DFT results

Crystal	Space group	Method	Remark	Formation energy per atom [eV/atom]
ordered Zn₀.₇₅Cd₀.₂₅P₂	P1	r²SCAN	-	-0.28
Mg3Be3Se4Te2	P3m1	r²SCAN	-	-0.93
Ba2MgS2Cl2	I4/mmm	r²SCAN	-	-2.39
RbBeCl3	Cmc21	PBEsol+D3(BJ)	doubtful: it includes the strain energy of another functional's geometry	-1.81
Al3 P1 Sb2	P3m1	PET-OMAD-S (machine-learned potential)	-	-0.20
Heusler TaRu₂Al	-	BEEF-vdW	-	-0.74
Ag1 Cu1 S1	P6₃/mmc	vdW-DF-cx	doubtful: it relaxed to a cell whose proportions differ from the given one's by over 8%	-0.15
Li1 O1 Rb1	F4̄3m	vdW-DF-cx	-	-1.15